Simulation summary

Task: estimate the r²SCAN on HSE06 geometries result for a vacancy of O in α-quartz SiO2 [P3221] (charge -1, spin 1/2, about C1 symmetry) (remark: a lower, rearranged state exists).
Answer: net spin on all the O atoms 0.32 electrons and net spin on all the Si atoms 0.68 electrons